At the harmonic transition-state theory on r2SCAN+rVV10//rev-vdW-DF2 level, the decomposition of surface-bound MoO$_{2}$Cl$_{2}$ to surface-bound MoOCl$_{2}$ and O on Mo(110) already carrying 6.2 O adatoms per nm² (1.12 nm² cell) (remark: the same calculation in rev-vdW-DF2 missed its lab check on clean surfaces' barriers; the layer rearranges into a higher form than its reference, and a lower one may exist; an adsorbed state may be short-lived) shows a log10 k$_{b}$ (s⁻¹ per site, unit coverages) at 300 °C of 7.1.
According to harmonic transition-state theory on RPBE//rev-vdW-DF2, the reaction SiH3OC(CH3)(CHC(CH3)(O))* → SiH2OC(CH3)(CHC(CH3)(O))* + H* on Pt(111) (remark: it probably has a faster way to split; the saddle is mainly another motion than the bond's breaking) has a log10 k$_{b}$ (s⁻¹ per site, unit coverages) at 300 °C of -1.6 and a log₁₀ of the surface reaction probability per collision from the gas phase at 300 °C of -12.2.
According to harmonic transition-state theory on optB88-vdW//rev-vdW-DF2, the reaction NH* + O* → OH* + N* on Sc/Si-terminated ScSi(010) (axes c < a < b) (remark: the same calculation in rev-vdW-DF2 missed its lab check on barriers; a lower minimum than the products' lies just after the saddle) has a log10 k$_{b}$ (s⁻¹ per site, unit coverages) at 300 °C of 13.1.
At the harmonic transition-state theory on RPBE//rev-vdW-DF2 level, TiF$_{4}$(ads) + AlH$_{2}$(ads) → AlH$_{2}$F(ads) + TiF$_{3}$(ads) on Al-terminated γ-TiAl(110) (remark: a bond is so stretched that an adsorbate may be little more than its pieces; may include the slab's own magnetism) shows a log10 k$_{b}$ (s⁻¹ per site, unit coverages) at 300 °C of 9.9.
At the harmonic transition-state theory on RPBE//rev-vdW-DF2 level, *SiI$_{3}$N(C(CH$_{3}$)(NCH$_{3}$))(CH$_{3}$) → *Me-amd + *SiI$_{3}$ on CoSi$_{2}$(111) (Si-term.) (Me-amd: N,N'-dimethylacetamidinate) (remark: only an estimate, as no saddle converged) shows a log10 k$_{b}$ (s⁻¹ per site, unit coverages) at 300 °C of -7.2 and a log₁₀ of the surface reaction probability per collision from the gas phase at 300 °C of -23.5.
According to harmonic transition-state theory on rev-vdW-DF2, the reaction Ru(PhEt)(chd)* + O* → Ru(cyclo[CH2CHCHCHCHCH])(PhEt)* + OH* on Ru(10-15) (PhEt: ethylbenzene, chd: 1,3-cyclohexadiene) (remark: this method missed its lab check on barriers; the barrier may be far too high, as the path may not begin at the reactant's lowest pose) has a log10 k$_{b}$ (s⁻¹ per site, unit coverages) at 300 °C of 0.1.
At the harmonic transition-state theory on RPBE//rev-vdW-DF2 level, dissociation of adsorbed BH$_{2}$OC(CH$_{3}$)(CHC(CH$_{3}$)(O)) into acac* and BH$_{2}$* on Rh(111) (acac: acetylacetonate) shows a log10 k$_{b}$ (s⁻¹ per site, unit coverages) at 300 °C of 7.2 and a log₁₀ of the surface reaction probability per collision from the gas phase at 300 °C of -12.9.
According to harmonic transition-state theory on r2SCAN+rVV10//rev-vdW-DF2, the reaction HF* + O* → OH* + F* on Ir(111) (remark: the same calculation in rev-vdW-DF2 missed its lab check on barriers; a lower minimum than the products' lies just after the saddle) has a log10 k$_{b}$ (s⁻¹ per site, unit coverages) at 300 °C of 13.1.